Computed values

| formula | symmetry | system | theory | remark | result |
|---|---|---|---|---|---|
| Zr2Ni3Sn2 | R3m | neutral tin vacancy (V_{Sn}) (7-fold site), 28-atom simulation cell | hybrid DFT (HSE06) | - | average DOS within approximately ±0.4 eV of the Fermi level 0.292 states/eV per atom |
| TaNbC | Pmc21 | - | PET-OMat-S (machine-learned potential) | - | Hill-averaged shear modulus GH 108.9 GPa; Young's modulus E in the Hill approximation 283.5 GPa; frequency of the highest optical mode at Γ in the computed cell 643.9 cm⁻¹; enthalpy of mixing ΔH_mix from the Pnma end members Nb2C and Ta2C -2.485 meV/atom; polycrystalline Poisson's ratio ν (Hill average) 0.301; polycrystalline longitudinal sound velocity 5.842 km/s |
| InAlPSb | P21/m | (010) surface, 9.9 Å film | DFT (PBEsol) | - | electron work function 4.44 eV |
| SrCoSi | P4/nmm | (100)-oriented surface, 3.9 Å slab | r2SCAN+rVV10 | - | surface energy per unit area 1.30 J m-2 |
| calcium nitride bromide | R-3m | (11-20)-oriented surface, 3.7 Å slab | DFT (LDA) | - | electron affinity χ 2.20 eV |
| CoPTe | P213 | (001) surface, 11.5 Å film | mTASK | - | IP 4.64 eV |
| Ni2AuAgSn4 | C2/m | - | DFT (r2SCAN) | - | a-axis length 12.89 Å; unit-cell parameter b 4.108 Å; c 7.106 Å; theoretical density 9.483 g/cc; average nearest-neighbor distance ⟨dNN⟩ 2.632 Å; lattice angle β of the conventional cell 123.4 ° |
| Cs2MoF6 | P-3m1 | neutral H interstitial, 27-atom cell | vdW-DF2 | - | net magnetic moment of the simulation cell (spin only) 7 Bohr magnetons; maximum local spin moment 1.994 Bohr magnetons |
| CuPN2 | I-42d | Pt substituting for Cu, 1 in 8 | PBE0 | doubtful | calculated maximum bandgap in the neighbourhood of the Fermi energy 2.294 eV |
| HgZnS2 | Pmn21 | - | hybrid DFT (HSE06) | - | E_f -0.60 eV/atom |
| K2NaNbSe4 | I-42m | (100) surface, 12.0 Å film | hybrid DFT (HSE06) | - | calculated band gap Eg 2.47 eV |
| Fe2Pd6Cu | Fmmm | (100) surface, 5.8 Å film | DFT (PBEsol) | - | magnetic moment 0.93 Bohr magnetons per atom |
| GaAlSe3 | - | two-dimensional crystal | hybrid DFT (HSE06) | - | calculated maximum bandgap in the neighbourhood of the Fermi energy 2.613 eV; calculated E_gap (HOMO-LUMO) 2.613 eV |
| TiW6 | R-3 | (11-20)-oriented surface, 11.8 Å slab | DFT (PBEsol) | - | electron work function 4.60 eV |
| TiNi2Si6 | P-3m1 | (10-10) surface, 12.8 Å film | HSEsol | - | average DOS within approximately ±0.2 eV of the Fermi level 0.241 states/eV per atom |
| Nb2Sn | I4/mmm | (001) surface, 4.5 Å film | HISS | - | calculated band gap Eg 0.00 eV |
| IrNiGe2 | Pmc21 | neutral germanium vacancy (V_{Ge}) (next to 2 Ge, 4 Ir and 2 Ni), 32 atoms per supercell, pure elements as reference | hybrid DFT (HSE06) | doubtful: it includes the strain energy of another functional's geometry | defect formation enthalpy ΔHf 3.22 eV |
| Zr2N2Se | P63/mmc | nitrogen-site phosphorus (P_{N}), 1 out of 16 | DFT (r2SCAN) | - | a-axis length 3.701 Å; c 13.28 Å; mean distance between the dopant and its 4 nearest neighbours 2.411 Å; atomic volume change ΔΩ/Ω0 2.856 % |
| Ba2CuO3 | Immm | oxygen-site fluorine (F_{O}) (next to 2 Cu), 1 out of 15 | DFT (PBEsol) | - | average DOS within approximately ±0.4 eV of the Fermi level 0.113 states/eV per atom |
| La2PAs | P4/mmm | (110)-oriented surface, 12.1 Å slab | WC | doubtful: it includes the strain energy of another functional's geometry | surface energy per unit area 0.71 J m-2 |
| TiAu2Cu | P4/mmm | (110) surface, 8.4 Å film | DFT (r2SCAN) | - | electron work function 4.52 eV |
| Mg7In2 | P-31m | (10-11) surface, 8.1 Å film | DFT (PBEsol) | - | calculated band gap Eg 0.00 eV |
| SrRhGa3 | I4mm | (100)-oriented surface, 13.0 Å slab | r2SCAN+SOC | doubtful: it includes the strain energy of another functional's geometry | surface energy per unit area 1.00 J m-2 |
| Ca3Mg4Y2 | P-3m1 | (0001)-oriented surface, 10.2 Å slab | DFT (r2SCAN) | doubtful | average DOS within approximately ±0.2 eV of the Fermi level 0.981 states/eV per atom |
| LaO3 | Cmcm | (100)-oriented surface, 10.1 Å slab | HISS | doubtful: it includes the strain energy of another functional's geometry | surface energy per unit area 1.36 J m-2 |
| Ca2Pt3Cu | R-3m | neutral copper vacancy (V_{Cu}), 24 atoms per supercell, pure elements as reference | SevenNet-l3i5 (machine-learned potential) | - | defect formation enthalpy ΔHf 0.87 eV |
| YSc4Al3N8 | R3m | nitrogen-site arsenic (As_{N}) (site 7 of 8), dopant: As, 12.5% | mBEEF | - | calculated E_gap (HOMO-LUMO) 0.000 eV |
| FrTlCl3 | R-3 | - | DFT (PBEsol) | - | a-axis length 7.898 Å; c 18.79 Å |
| Zn8Se3Te5 | Cm | tellurium-site bismuth (Bi_{Te}) (site 5 of 5), dopant: Bi, 10% | hybrid DFT (HSE06) | - | calculated maximum bandgap in the neighbourhood of the Fermi energy 0.904 eV; calculated E_gap (HOMO-LUMO) 0.000 eV |
| TaMoS4 | P1 | neutral S vacancy (site 4 of 4), 36-atom cell, from the pure elements | r2SCAN+D3(BJ) | - | defect formation enthalpy ΔHf 3.08 eV |
| KO3I | P21/m | (010)-oriented surface, 12.7 Å slab | vdW-DF2 | - | IP 6.32 eV |
| Hf2SSe3 | P21/m | - | rVV10 | - | direction-averaged hole mass mh (harmonic mean) 0.356 m_e; Hill-averaged shear modulus GH 23.15 GPa; Young's modulus E in the Hill approximation 57.20 GPa; polycrystalline Poisson's ratio ν (Hill average) 0.235 |